With HSE, we obtain for a near-interface V_Ga for SiO₂ on polar-face GaN (GaN side of interface 1, the Ga-face (0001) of GaN facing SiO₂, 6.0 Å in, 4 N neighbours) (remark: one site in one model; this method missed its lab check) a vertical trap level above EV of GaN, charge state 0 → -1 of 2.00 eV, a reorganization energy in the final charge state, q = 0 → -1 of 0.60 eV, a vertical trap level above EV of GaN, charge state -1 → 0 of 0.88 eV, a reorganization energy in the final charge state, q = -1 → 0 of 0.52 eV and a mass-weighted atomic displacement on charge capture or emission, ΔQ (0/-1) of 2.2 amu^½ Å.